| Crystal | Symmetry | Functional | Oxygen p-band centre (occupied states only) [eV] |
|---|---|---|---|
| Sr10Ni5O19 | C2/m | r2SCAN | -2.03 |